| Formula | Symmetry | System | Method | V/N [Å³/atom] |
|---|---|---|---|---|
| Mn4N3 | I4/mmm, No. 139 | - | r2SCAN meta-GGA | 10 |
| ScMnInBi3 | P4/nmm, No. 129 | - | r²SCAN+rVV10 | 25 |
| MnPtAl2 | P4/mmm, No. 123 | - | r2SCAN meta-GGA | 14 |
| Pd2HfO6 | Pmn21 | - | r2SCAN meta-GGA | 12 |
| Au4TaF5 | P2_1/m, No. 11 | no spin | r2SCAN meta-GGA | 17 |
| SrIn2GeO6 | Fdd2, No. 43 | - | r2SCAN meta-GGA | 14 |
| CoGaB | P2_1/m, No. 11 | - | r2SCAN meta-GGA | 11 |
| SiTeSe | P2_1/c, No. 14 | - | r²SCAN+rVV10 | 31 |